DFT results

[r2SCAN] CaPdPb in Pnma: density ρ = 8.22 g/cc, E_compound − E_competing phases = -43 meV/atom, atomisation energy per atom = 3.70 eV per atom, DOS at the Fermi level = 0.42 per eV per atom
[PBE] tetragonal LuNbCo2Sb2 in I-42d: density ρ = 9.26 g/cc, E_compound − E_competing phases = -42 meV/atom, atomisation energy per atom = 5.01 eV per atom
[r2SCAN] tetragonal Rb3NiO2 in P42/mnm: density ρ = 4.01 g/cc, E_compound − E_competing phases = -26 meV/atom, atomisation energy per atom = 3.21 eV per atom
[r2SCAN+D4] monoclinic N2H2O7Br2 in C2, no spin: density ρ = 2.29 g/cc
[r2SCAN+rVV10] monoclinic AgHgSbTe3 in Cc: density ρ = 6.59 g/cc, E_compound − E_competing phases = 83 meV/atom, atomisation energy per atom = 2.41 eV per atom
[r2SCAN] tetragonal CsAg2As in P4/nmm: density ρ = 5.57 g/cc, E_compound − E_competing phases = 4 meV/atom, atomisation energy per atom = 2.64 eV per atom
[PBE] hexagonal ZrFe6Sn6 in P6/mmm: density ρ = 8.49 g/cc, E_compound − E_competing phases = 24 meV/atom, atomisation energy per atom = 4.28 eV per atom, DOS at the Fermi level = 0.39 per eV per atom
[r2SCAN] trigonal Mg3O(CN2)2 in P-3m1: density ρ = 2.71 g/cc, E_compound − E_competing phases = 29 meV/atom, atomisation energy per atom = 5.40 eV per atom
[r2SCAN] alpha-zirconium nitride iodide in Pmmn: density ρ = 5.09 g/cc, E_compound − E_competing phases = -139 meV/atom; vs experimental value: density 5.31 g/cm³ (FeOCl type, X-ray density, X-ray powder diffraction)
[r2SCAN] tetragonal CsFeNbSe4 in I-4: density ρ = 4.37 g/cc, E_compound − E_competing phases = 47 meV/atom
[PBE] LiTa2B6 in P6/mmm: density ρ = 8.98 g/cc, E_compound − E_competing phases = -90 meV/atom, atomisation energy per atom = 6.77 eV per atom, DOS at the Fermi level = 0.20 per eV per atom
[r2SCAN] hexagonal UPtAs in P63/mmc: density ρ = 13.26 g/cc, E_compound − E_competing phases = -7 meV/atom, atomisation energy per atom = 5.67 eV per atom, DOS at the Fermi level = 0.26 per eV per atom
[r2SCAN] orthorhombic MnPt2 in Pnma: density ρ = 16.49 g/cc, atomisation energy per atom = 5.45 eV per atom, DOS at the Fermi level = 0.437 per eV per atom
[r2SCAN] orthorhombic RbCuF4 in Cmcm: density ρ = 4.30 g/cc, atomisation energy per atom = 3.52 eV per atom
[PBE] orthorhombic hafnium oxydifluoride (HfOF2) in Pca21: density ρ = 7.07 g/cc, atomisation energy per atom = 6.56 eV per atom
[r2SCAN] trigonal TlAu3S2 in P-3m1: density ρ = 9.12 g/cc, E_compound − E_competing phases = 74 meV/atom, atomisation energy per atom = 3.23 eV per atom
[r2SCAN] tetragonal Mn6FeIr3 in I41md: density ρ = 11.73 g/cc, E_compound − E_competing phases = 18 meV/atom, atomisation energy per atom = 4.89 eV per atom, DOS at the Fermi level = 0.50 per eV per atom
[r2SCAN] tetragonal CdFe2S4 in P-421m: density ρ = 3.72 g/cc, E_compound − E_competing phases = 106 meV/atom, atomisation energy per atom = 3.68 eV per atom
[r2SCAN] Gd2O2Te in I4/mmm: density ρ = 7.95 g/cc, E_compound − E_competing phases = -146 meV/atom, atomisation energy per atom = 6.39 eV per atom
[PBE] monoclinic Pa3UN6 in P2/m: density ρ = 10.86 g/cc, E_compound − E_competing phases = 70 meV/atom, atomisation energy per atom = 7.44 eV per atom, DOS at the Fermi level = 0.51 per eV per atom
[r2SCAN] cubic PbThO3 in Pm-3m: density ρ = 8.65 g/cc, E_compound − E_competing phases = 487 meV/atom, atomisation energy per atom = 5.98 eV per atom
[r2SCAN] KAgCl2F in P4/mmm: density ρ = 3.54 g/cc, E_compound − E_competing phases = 16 meV/atom, atomisation energy per atom = 2.95 eV per atom, DOS at the Fermi level = 0.25 per eV per atom
[r2SCAN] orthorhombic CsNiO in Cmcm: density ρ = 4.57 g/cc, E_compound − E_competing phases = 46 meV/atom, atomisation energy per atom = 3.77 eV per atom
[r2SCAN] rhombohedral Ca3NiTcO6 in R-3c: density ρ = 4.64 g/cc, E_compound − E_competing phases = 68 meV/atom, atomisation energy per atom = 5.53 eV per atom
[PBE] BN in F-43m: density ρ = 3.46 g/cc, E_compound − E_competing phases = 77 meV/atom, atomisation energy per atom = 6.94 eV per atom; vs experimental value: density 3.45 g/cm³ (cubic (borazon), single crystal), cohesive energy 6.7 eV per atom (zincblende)
[r2SCAN+rVV10] SnF4 in I41/amd: density ρ = 5.59 g/cc, E_compound − E_competing phases = -561 meV/atom, atomisation energy per atom = 4.08 eV per atom; vs experimental value: SnF4 (I4/mmm): density 4.78 g/cm³ (292 K), cohesive energy 3.69 eV per atom (heats of formation)
[PBE] monoclinic tungsten diphosphide: density ρ = 9.16 g/cc, E_compound − E_competing phases = 13 meV/atom, atomisation energy per atom = 5.51 eV per atom, DOS at the Fermi level = 0.28 per eV per atom; vs experimental value: density 9.3 g/cm³ (α)
[r2SCAN] rhombohedral Fe2TaVO6 in R3: density ρ = 6.85 g/cc, atomisation energy per atom = 6.16 eV per atom
[r2SCAN] cubic Pd3Cu3Al2 in Pn-3m: density ρ = 8.80 g/cc, E_compound − E_competing phases = 39 meV/atom, atomisation energy per atom = 4.40 eV per atom, DOS at the Fermi level = 0.28 per eV per atom
[r2SCAN] monoclinic Na5NbO5 in C2/c: density ρ = 3.13 g/cc, E_compound − E_competing phases = -3 meV/atom, atomisation energy per atom = 4.51 eV per atom
[r2SCAN] PaGe2Si in P4/mmm: density ρ = 9.01 g/cc, E_compound − E_competing phases = 35 meV/atom, atomisation energy per atom = 5.07 eV per atom, DOS at the Fermi level = 0.59 per eV per atom
[PBE] rhombohedral DySCl in R-3m: density ρ = 4.39 g/cc, E_compound − E_competing phases = 109 meV/atom